Simulation summary

crystal & symmetry & system & method & remark & result \\
\hline
zinc-blende GeSi & F-43m & Er on Si's site, ordered model, charge +1, Er relaxed off the site, no free-carrier scattering, 1e20 defects/cm³, 300 K, relaxation-time approximation & r2SCAN + T-matrix and Boltzmann transport & this method missed its lab check on dopants that give free carriers; rough, as its electronic state depends on the k-points; the real, disordered material conducts heat much less well; sensitive to a small gap between the defect's levels & phonon frequency f_50 at 50% of the accumulated κ$_{ph}$ 1.9 THz; cutoff phonon mean free path for 50% accumulation of κ$_{lat}$ 73 nm \\
InGaZnO$_4$ (amorphous, low density, 5.24 g/cm³) & - & O atom (neighbours Ga at 1.89 Å (which has 4 O), In at 2.03 Å (4 O), Zn at 2.09 Å (4 O); 2.01 Å from the defect) at an O vacancy (charge 0; the missing O was bonded to 1 In, 2 Ga and 1 Zn; nearest metals Zn at 1.7 Å, Ga at 1.8 Å, Ga at 1.9 Å, In at 2.5 Å and Zn at 3.7 Å), 1 eV smearing, energy calibration from the experimental ZnO peak position & r2SCAN with half a core hole & such values missed their lab check; a learned potential made the glass & O K-edge absorption onset at a cross section of 0.25 Mb 530.72 eV; O K-edge XAS centroid (528–548 eV) 538.57 eV; O K-edge NEXAFS peak position (1st of 4) 532.2 eV; O K-edge XAS peak position (peak 2 of 4) 536.2 eV; energy of the 3rd of 4 peaks in the O K-edge XAS spectrum 539.9 eV; energy of the 4th of 4 peaks in the oxygen K-edge X-ray absorption spectrum 546.5 eV \\
HF on Si(111) terminated by one OH group per surface Si atom & - & undissociated, 0.87 molecules/nm² & RPBE-D3//r2SCAN+rVV10 & not checked against measurements; an idealized termination & binding energy to the surface (negative if bound) -0.64 eV \\
electron-attachment-induced fragmentation of vapor-phase WO$_2$I into WOI⁻ and neutral O & - & - & CCSD(T)//ωB97X-D3(BJ) & not checked against measurements; some of this molecule's thresholds have a large triples correction; a ground state's spin is unsure & thermodynamic energy threshold E$_{thr}$ at 0 K 5.18 eV \\
the aqueous cleavage of the B-O bond of [B(OH)F2-OSiH3]⁻ (a cluster model of borosilicate glass) by H3PO4 & - & 3 further explicit waters, etchant at 1 mol/L, dissociative path & LC-ωPBE-D3(BJ)/SMD//B3LYP-D4 & this method missed its lab check; no saddle was found, so a constrained structure stands in for it & ΔG‡(TS2) with respect to the separated reactants for B–O bond formation at 25 °C 66.0 kJ/mol \\
gas-phase ligand exchange between SiCl(CH$_3$)$_3$ and AlH$_3$ to form SiH(CH$_3$)$_3$ and AlH$_2$Cl & - & - & transition-state theory with Eckart tunneling on CCSD(T)//ωB97X-D3(BJ) & not checked against measurements & log10(k$_∞$/cm³ molecule⁻¹ s⁻¹) at 100 °C -16.0; log10(k$_∞$/cm³ molecule⁻¹ s⁻¹) at 200 °C -15.5; log10(k$_∞$/cm³ molecule⁻¹ s⁻¹) at 300 °C -15.2; log10(k$_∞$/cm³ molecule⁻¹ s⁻¹) at 400 °C -14.9 \\
formation of the LaI$_2$⁺/OH⁻ ion pair in electron collisions with free LaI$_2$(OH) molecules & - & - & ωB97M-V//ωB97X-D3(BJ) & not checked against measurements & thermodynamic energy threshold E$_{thr}$ at 0 K 9.85 eV \\
Ti_5 cluster adsorbed on Cu(100) & - & lowest-energy non-flat-lying structure & r2SCAN+rVV10 & - & d$_{min}$(Ti-Ti) in the cluster 2.56 Å; shortest distance to a surface Cu atom 2.53 Å; cluster net charge from Bader analysis 2.61 e; Σm_Hirshfeld over the cluster atoms (spin only) 5.5 μ_B; cluster–support adhesion energy, E$_{adh}$ (gas-phase cluster fixed in the adsorbed geometry as reference, positive for binding) 10.66 eV \\
amorphous 2:1:3 indium-gallium-zinc oxide & - & Ga atom (with a share of the trapped electrons; neighbours O at 1.85, 1.93 and 1.98 Å; nearest metal Ga at 2.41 Å; 4.66 Å from the defect) at interstitial H (charge -1; as a hydroxyl; nearest metals Ga at 2.4 Å, Zn at 2.5 Å, Zn at 2.5 Å, In at 2.5 Å and Zn at 2.6 Å) & r2SCAN & not checked against measurements; a learned potential made the glass; it may ionize in a larger cell; metals trap two of the electrons, and in HSE06 such forms are almost never as stable as charge +1; includes a lasting rearrangement of the glass; without the cell's charged background, about 0.2 eV higher per unit of positive charge; with the core hole its sign may differ & initial-state ΔBE(Ga 1s) vs. the Ga mean in the defect-free film -0.02 eV; Ga 1s binding energy shift in the initial-state approximation, relative to the same atom without the defect -0.11 eV \\
amorphous 2:3:1 indium-gallium-zinc oxide & - & O vacancy holding two H (charge +1; as H2; the missing O was bonded to 1 In, 2 Ga and 1 Zn; nearest metals Ga at 2.1 Å, Ga at 2.3 Å, In at 2.4 Å, Zn at 2.8 Å and Ga at 3.4 Å) & r2SCAN & not checked against measurements; a learned potential made the glass; this form is never the stable one in HSE06 & standard deviation σ of the entire In, Ga and H hyperfine pattern in ESR 110.2 mT; standard deviation of the full EPR spectrum due to In, Ga and H hyperfine splittings excluding the largest-contributing nucleus 52.8 mT; participation ratio (PR) of the spin density as a fraction of a roughly 170-atom cell 0.034 \\
reactant complex of the gas-phase reaction HfCpCl3 + cyclo[OSiH2OSiH2] → Hf(OSiH2OSiH2Cl)CpCl2 & - & singlet; second reactant: a molecular model of a siloxane ring of two Si; surface modeled: silica & ωB97M-V//ωB97X-D3(BJ) & not checked against measurements & enthalpy minus the summed enthalpies of the isolated reactants, all at 298 K -75.9 kJ/mol \\
gaseous AlMe3(AsH3)⁺ & - & doublet, cation of: (arsine)trimethylaluminium & ωB97X-D3(BJ) & - & zero-point energy 3.545 eV \\
B segregated to the coincidence interface between Ru(0001) and N-terminated TaN(0001) in the WC structure & - & 1 solute per 1.01 nm², 16:13 surface unit cell match, twist angle 13.9°, TaN strain 2.2% and 2.2% & RPBE & not checked against measurements; an idealized interface, with no sites tried inside the TaN & E$_{seg}$,min (from a bulk Ru interstitial site, negative if bound) -0.62 eV \\
Pt adatom on free-standing O-doped 1H-WSe$_2$ monolayer (one upper-face Se replaced by O) & - & as adsorbed, bottom-side approach & r2SCAN+rVV10 & - & Bader charge on the Pt atom -0.17 e; Hirshfeld-partitioned spin magnetization on Pt 0.00 μ_B; spin moment of the whole cell (N↑ − N↓) 0 μ_B; shortest Pt–Se distance d$_{min}$ 2.38 Å; shortest Pt–W distance d$_{min}$ 2.76 Å \\
8-formula-unit CaTiO$_3$ perovskite supercell with 1 Sn substituted for Ti & - & stress-free, space group P1, pseudocubic axes a ≤ b ≤ c & LDA & the same calculation in PBEsol on the r2SCAN+rVV10 structure missed its lab check & ε$_∞$,aa 5.93; relative permittivity at optical frequencies for E ∥ b 5.97; high-frequency dielectric constant along c 5.95 \\
elementary step *WOCl$_4$ + *SiH$_3$ → *WOCl$_3$ + *SiH$_3$Cl on the W(110) surface & - & - & harmonic transition-state theory on RPBE//rev-vdW-DF2 & - & log₁₀(k$_1$/s⁻¹), forward step, per site with θ = 1 for each adsorbed reactant, T = 200 °C 6.8; log₁₀(k$_1$/s⁻¹), forward step, per site with θ = 1 for each adsorbed reactant, T = 300 °C 7.9; log₁₀(k$_1$/s⁻¹), forward step, per site with θ = 1 for each adsorbed reactant, T = 400 °C 8.6; log10(k$_{rev}$/s⁻¹) at 300 °C, per site at unit coverages 0.1 \\
amorphous In-Zn-O with In:Zn = 1:3 & - & O atom (neighbours Zn at 2.00 Å (which has 4 O), Zn at 2.02 Å (4 O), Zn at 2.13 Å (4 O), In at 2.16 Å (5 O)), sample 1, generated by quenching, no defect introduced, smeared by 1 eV, energy axis anchored to the peak position measured for ZnO & r2SCAN with half a core hole & not checked against measurements; a learned potential made the glass & O K-edge absorption cross section at the 1st of 3 peaks 0.86 Mb; O K-edge XANES peak height (absolute cross section, 2nd of 3 peaks) 1.14 Mb; maximum cross-section of the 3rd of 3 peaks in the O K-edge absorption spectrum 1.13 Mb \\
CuAu-type GaInAs$_2$ & - & complex of an indium monovacancy and silicon substituting for gallium, chemically ordered alloy, most stable configuration at every charge state & HSE06 & not checked against measurements & formation energy relative to the unstrained crystal at -1.5% hydrostatic volume strain, defect charge 0 -176 meV; formation energy relative to the unstrained crystal at +1.5% hydrostatic volume strain, defect charge 0 151 meV; formation energy at -2% (001) biaxial strain relative to the unstrained crystal, q = 0 -509 meV; E$_{form}$(ε = -1%) − E$_{form}$(ε = 0), uniaxial σ ∥ [100] in tetragonal indexing, q = 0, lowest-energy orientation -125 meV; E$_{form}$(ε = +1%) − E$_{form}$(ε = 0), uniaxial σ ∥ [100] in tetragonal indexing, q = 0, lowest-energy orientation 79 meV \\
Al/F co-substituted rutile TiO$_2$ (1 Ti-site Al and 1 O-site F per 8 f.u.) & - & (101) film with in-plane lattice fixed to RuO$_2$, most favorable arrangement found, P1 symmetry, in the ideal rutile frame, one domain, fixed-cell response at 0 K & LDA & the same calculation in r2SCAN+rVV10 missed its lab check; for one orientation of the dopants; undoped rutile TiO2 comes out much too soft & large-signal out-of-plane permittivity over ±1 MV/cm 92.9; out-of-plane induced polarization at 1 MV/cm (stiffer sense) 8.03 μC cm⁻²; stored energy density at an out-of-plane field of 1 MV/cm in the stiffer direction 3.95 J/cm³ \\
free-standing (101) slab of tetragonal (P42/nmc) Hf$_{0.5}$Zr$_{0.5}$O$_2$ with 5 cation layers & - & alternating Hf/Zr planes, NH replacing O at a coverage of 2 per 45 Å² per side, indexed to a 3.6 × 3.6 × 5.2 Å cell & one-shot HSE06 on r2SCAN+rVV10 orbitals and geometries & not checked against measurements & surface energy σ (mean of both faces, relative to the crystal and free NH3 and H2O at 0 K) 1.85 J m-2; E$_{rel}$ w.r.t. bulk monoclinic P21/c, NH$_3$(g) and H$_2$O(g) at 0 K 645.3 meV per cation; energy of the parent bulk crystal relative to the bulk monoclinic (P21/c) phase 125.9 meV per cation; energy per O-to-NH exchange on the clean film by reaction with NH$_3$ and loss of H$_2$O (products minus reactants) 0.937 eV \\
amorphous HfO2 with 6.7 OH per nm² & - & (cyclopentadienyl)tris(dimethylamido)hafnium adsorbed on a full inhibitor layer of butanethiol (bound by BuSH + OH* → C4H9S* + H2O; 3.3 per nm²), less one molecule per cell,, 1.19 nm² cell, gas at 10 Pa & transition-state theory on optB88-vdW//r2SCAN+rVV10 & not checked against measurements; one patch of a glass that a learned potential made; with estimated vibrations & log10 of the equilibrium site occupancy (fraction of sites) by the intact molecule at 250 °C, neglecting reactions -5.7 \\
polar orthorhombic (Pca21) Hf0.5Zr0.5O2 with Ca on 3.12% of the cation sites and compensating vacancies on 1.56% of the O sites & - & (001) film at -2% biaxial strain, one quasi-random Zr16Hf15CaO63 cell & LDA & not checked against measurements & average clamped static dielectric constant 22.0; static dielectric constant perpendicular to the film plane at constant strain 24.5; average ion-clamped dielectric constant ε$_∞$ 5.27; ε$_{11}$^S (static, a = long axis) 18.9; ε$_{22}$(0), electronic plus ionic, at fixed strain 22.7; static relative permittivity ε$_r$ along the polar c-axis at constant strain 24.5 \\
gas-phase electron-impact dissociative ionization SbH$_2$(SiH$_3$) + e⁻ → H⁺ + SbH(SiH$_3$) + 2e⁻ & - & - & r2SCAN-D4//ωB97X-D3(BJ) & not checked against measurements & thermodynamic energy threshold E$_{thr}$ at 0 K 16.31 eV \\
diffusion of the Si self-interstitial along the coincidence interface of tetragonal MoSi2(110) with Ti(0001) & - & matched at 4:9 surface cells, rotated by 0.1°, Ti strained by 2.8% and 2.5% & RPBE & the same calculation in r2SCAN missed its lab check; an idealized interface; metastable, as the host can rebuild around the defect; the defect probably lies lower away from the interface & defect segregation energy with respect to bulk MoSi$_2$ (negative = bound) -4.59 eV \\